Formula; Symmetry; Theory; Remark; net magnetization [μB per atom]
GeSeS; P21/c; r2SCAN+rVV10; -; 0.00
La2ZnO2; I4/mmm; r²SCAN; -; 0.00
Cd2MgS3; No. 36; r²SCAN; -; 0.00
Sn2Te3; No. 164; optB86b-vdW; -; 0.00
double perovskite barium indium tantalate; -; r2SCAN+rVV10; -; 0.00
Ni12Li2P7; No. 174; r2SCAN+rVV10; -; 0.00
SnCs2As2; No. 72; r2SCAN+rVV10; -; 0.00
CaOsSi2; Cmcm; r²SCAN; -; 0.00
Sr3Ir2O7; P2/c; r²SCAN; -; 0.00
BeCd2CaO4; No. 121; r²SCAN; -; 0.00
ZnCoSc2; No. 123; r²SCAN; -; 0.00
Fe2TlNa3O6; No. 12; r2SCAN+U; -; 0.00
Fe6AlGe; P4/mmm; r²SCAN; -; 1.88
Al2AgY; No. 63; r²SCAN; -; 0.00
In2CaF8; No. 12; optB86b-vdW; -; 0.00
ZnZr6Sb2; No. 189; r²SCAN; -; 0.00
ReLa2O5; No. 87; r2SCAN+rVV10; -; 0.00
ordered Ta0.5Nb0.5C; No. 12; r²SCAN; -; 0.00
Ti2AlO5; No. 63; HSE06; -; 0.00
MnFe4Ga; P-1; r²SCAN; -; 2.31
cristobalite-like boron phosphate; -; r2SCAN0; -; 0.00
RuY2Ge2; No. 12; LDA; -; 0.00
dysprosium chloride; No. 12; r²SCAN; 4f moments left out; 0.00
Te4O9; R-3; HSE06+D3; -; 0.00